DFT results

When Al2Ge2O5 in P-3m1 (on the lattice of Sc2Ge2O5) is calculated with LDA, the electron effective mass is 0.26 m₀.
When monoclinic SnGe₄Si₇ in Cm is calculated with r2SCAN (remark: doubtful: the gap is so narrow that the bands may be inverted), the mh* (harmonic average over directions) is 0.178 m₀.
When HfNbGe2Si2 in C2 is calculated with TPSS, the DOS within ~0.2 eV of EF is 0.283 states/eV per atom.
We ran PBEsol on trigonal CdHgS₂ in P3m1 and found that its elastic stiffness constant C33 is 93.83 GPa, its elastic stiffness constant C44 is 13.85 GPa, its VRH Poisson's ratio is 0.376, its longitudinal sound speed in the polycrystalline material is 3.646 km s⁻¹, its transverse acoustic velocity vT in polycrystalline form is 1.627 km s⁻¹ and its Debye temperature ΘD from the average sound velocity is 186.5 K.